Task: estimate the r2SCAN on r2SCAN+rVV10 geometries result for a surface Ru atom (bonded to 9 Ru, and to N of the adsorbate; 0.1 Å above the adsorbate-free surface's top heavy atom; one of 4 alike) beside reacted Sn(NMe2)4 (split into C6H18N3Sn (on Ru) and C2H6N (on Ru)) on clean Ru(0001) surface (adsorption density 0.99 nm⁻²) (remark: other products may be lower).
Answer: Bader charge of Ru (ground state) 0.09 e, Bader charge of Ru (with the core hole, counting its charge) -0.19 e and range of the initial-state Ru 3d5/2 shifts over the like atoms (highest less lowest) 0.06 eV

Q: What does r2SCAN on r2SCAN+rVV10 geometries give for a surface Ru atom (bonded to 6 Al and 4 Ru, and to I of the adsorbate; 0.1 Å above the adsorbate-free surface's top heavy atom; one of 5 alike) beside reacted SiI4 (split into ISi (on Ru) and 3 × I (on Ru)) on clean RuAl(110) surface (adsorption density 1.00 nm⁻²) (remark: other products may be lower)?
A: The Bader charge of Ru (ground state) is -1.63 e, the Bader charge of Ru (with the core hole, counting its charge) is -1.50 e and the range of the initial-state Ru 3d5/2 shifts over the like atoms (highest less lowest) is 0.12 eV.